Calculated properties

Calculations on Re_Ti in Ti₂AlN (space group P6₃/mmc, no. 194) with PBEsol on r²SCAN geometries (remark: not checked against measurements) yield a Re impurity formation energy, referenced to bulk Re and bulk Ti of 2.29 eV.